- WMoRu3Co3 in P-6m2, Ni substituting for Ru, 1 in 9: HSE electronic density of states near the Fermi level (within about 0.4 eV) 0.412 states/eV per atom
- Nb1 Sc1 Si1 in P4/nmm, no. 129, neutral Nb vacancy, 24 atoms/cell: rSCAN (remark: doubtful: the average over energy may be far from the value at the Fermi level itself, and can even change the other way) electronic density of states near the Fermi level (within about 0.4 eV) 0.735 states/eV per atom
- Au2 Ca1 Ge2 in I4/mmm, no. 139, neutral H interstitial, 25 atoms/cell: r2SCAN+SOC electronic density of states near the Fermi level (within about 0.4 eV) 0.298 states/eV per atom
- Pt3AuAs8 in R-3: MN15-L electronic density of states near the Fermi level (within about 0.4 eV) 0.287 states/eV per atom
- Ag1 Cu2 I4 in P4̄2m, no. 111, Cd on the Cu site, 1-in-8 replacement: vdW-DF3-opt1 electronic density of states near the Fermi level (within about 0.4 eV) 0.696 states/eV per atom
- C1 Ga1 Ti3 in C2/m, no. 12, Mg on the Ti site (next to 1 C), 1-in-18 replacement: MS1 electronic density of states near the Fermi level (within about 0.4 eV) 0.667 states/eV per atom
- Mg2 O6 Sc1 W1 in R3, no. 146, Li on the Mg site (site 2 of 2), 1-in-8 replacement: GGA-PBEsol electronic density of states near the Fermi level (within about 0.4 eV) 0.495 states/eV per atom
- Ba2 Ca3 Sr2 in R3̄m, no. 166, neutral Sr-on-Ca antisite defect (next to 2 Ba and 6 Sr), 28 atoms/cell: HSE electronic density of states near the Fermi level (within about 0.4 eV) 1.201 states/eV per atom
- Mn2 Ti1 in Fd3̄m, no. 227, neutral He interstitial, 24 atoms/cell: r²SCAN (remark: doubtful: the cells may be in different spin or electronic states, so their differences needn't come from the stated change) electronic density of states near the Fermi level (within about 0.4 eV) 0.718 states/eV per atom, spin polarization near the Fermi level 35.93 %, net spin magnetic moment per cell 19.04 μ_B, maximum site-projected spin moment 2.251 μ_B
- Ir1 Pt3 Si4 Sr4 in I4̄2m, no. 121: r²SCAN electronic density of states near the Fermi level (within about 0.4 eV) 0.472 states/eV per atom
- cubic strontium ferrate(IV): optB88-vdW+U electronic density of states near the Fermi level (within about 0.4 eV) 0.244 states/eV per atom, spin polarization near the Fermi level 28.96 %, maximum site-projected spin moment 3.714 μ_B; vs measured: ordered moment = 2.7 μB (perovskite, for Fe, 77 K, helical spin structure)
- Pd2InGa in P4/mmm, Sn substituting for In, 1 in 8: HSE electronic density of states near the Fermi level (within about 0.4 eV) 0.270 states/eV per atom
- B4 Co9 P2 Pd1 in P1, no. 1, dopants close together: r2SCAN+rVV10 electronic density of states near the Fermi level (within about 0.4 eV) 0.548 states/eV per atom, spin polarization near the Fermi level -35.66 %, net spin magnetic moment per cell 19.91 μ_B, maximum site-projected spin moment 1.311 μ_B
- Co2 Fe3 Ga3 in R3m, no. 160, neutral Co vacancy (8-fold site), 48 atoms/cell: vdW-DF2 electronic density of states near the Fermi level (within about 0.4 eV) 0.892 states/eV per atom, spin polarization near the Fermi level 0.18 %, net spin magnetic moment per cell 1.932 μ_B, maximum site-projected spin moment 2.446 μ_B
- Mg2ZrRh in F-43m, Sn substituting for Mg (next to 4 Mg and 4 Zr), 1 in 16: GGA-PBEsol electronic density of states near the Fermi level (within about 0.4 eV) 0.760 states/eV per atom
- Ag1 Al12 Cu3 in Fmmm, no. 69, Au on the Cu site (next to 4 Ag and 8 Al), 1-in-6 replacement: GGA-PBEsol (remark: doubtful: it relaxed to a cell whose proportions differ from the given one's by over 8%) electronic density of states near the Fermi level (within about 0.4 eV) 0.294 states/eV per atom
- Hf2 Rh4 Sc1 Zn1 in R3̄m, no. 166, Cd on the Zn site, 1-in-4 replacement: optPBE-vdW electronic density of states near the Fermi level (within about 0.4 eV) 0.582 states/eV per atom
- nickel monosilicide (NiSi) in Pmmn, no. 59: MS1 electronic density of states near the Fermi level (within about 0.4 eV) 0.260 states/eV per atom
- Si4 Y3 in Cmcm, no. 63, neutral Ne interstitial, 28 atoms/cell: MS1 electronic density of states near the Fermi level (within about 0.4 eV) 0.347 states/eV per atom
- Al5 Co1 Sc3 in Amm2, no. 38, Ni on the Co site, 1-in-4 replacement: optPBE-vdW electronic density of states near the Fermi level (within about 0.4 eV) 0.515 states/eV per atom
- SrLa2Rh9 in R-3m, neutral Rh vacancy (site 1 of 3), 36-atom cell: r2SCAN+D3(BJ)-ATM+SOC electronic density of states near the Fermi level (within about 0.4 eV) 0.977 states/eV per atom
- TiNb4C4 in I4/m: BEEF-vdW electronic density of states near the Fermi level (within about 0.4 eV) 0.435 states/eV per atom
- Cu1 Ga1 Hf4 in P4/mcc, no. 124, neutral Cu vacancy, 24 atoms/cell: HSE electronic density of states near the Fermi level (within about 0.4 eV) 0.783 states/eV per atom
- Cr2 V3 in I4/mmm, no. 139: MS1 electronic density of states near the Fermi level (within about 0.4 eV) 1.200 states/eV per atom